First-principles data

With rev-vdW-DF2, we obtain for Ru(tmm)(CO)2 adsorbed on Ru(0001) precovered with 9.8 O per nm² (1.02 nm² cell, tmm: trimethylenemethane) a net QTAIM charge on the adsorbate of 0.08 e, a work function change upon adsorption, ΔΦ of -1.02 eV and an upper end of the adsorbate's harmonic vibrational spectrum of 3159 cm-1.